BaCaRuBO6 (F-43m) | PBEsol (remark: not the ground state; doubtful) | formation energy: -1.75 eV/atom